formula, symmetry, system, method, remark, result
cubic nickel monoaluminide, "Pm-3m, no. 221", O at a vacancy of Ni near Ni on Al's site, PBEsol, not checked against measurements, formation energy relative to that of off-center O on Al's site -1.39 eV
reaction Al(iPr-amd)(CH3)* → Al(iPr-amd)* + CH3* on Al/Cu-terminated η2-CuAl(001) (axes b < c < a), -, "iPr-amd: N,N'-diisopropylacetamidinate", harmonic transition-state theory on r²SCAN+rVV10//rev-vdW-DF2, "the same calculation in rev-vdW-DF2 missed its lab check on barriers; the barrier may be far too high, as the path may not begin at the reactant's lowest pose", "log10 of the forward rate coefficient in s⁻¹ at 200 °C 2.7; log10 of the forward rate coefficient in s⁻¹ at 300 °C 5.1; log10 of the forward rate coefficient in s⁻¹ at 400 °C 6.7; log10 of the site-normalized backward rate constant in s⁻¹ at unit coverages, 300 °C 9.7"
amorphous In-Ga oxide (In:Ga = 1:1), -, "O atom (bonded to 3 Ga; 3.95 Å from the defect) at an O vacancy (charge +2; the missing O was bonded to 2 In and 2 Ga; nearest metals Ga at 2.0 Å, Ga at 2.1 Å, In at 2.4 Å, In at 2.5 Å and Ga at 3.2 Å)", LAK on r²SCAN geometries, such values missed their lab check; a learned potential made the glass, ¹⁷O quadrupole coupling C_Q (eQV_zz/h) 5.35 MHz
bare m-HfO2(001) surface, -, "ordered monolayer of the carboxylic acid C7H5F9O2 (R-COOH → RCOO* + H*, R = 1H,1H,2H,2H-perfluorohexyl, H* on a surface anion), 1.9 molecules per nm², 1 per cell", BEEF-vdW on rev-vdW-DF2 geometries, this kind of calculation missed its lab check; such changes were mostly too negative; the surface may rebuild to a lower form; includes a rearrangement of the surface, "work function shift relative to the uncoated surface, from the vacuum potential step in the absence of band bending -0.19 eV"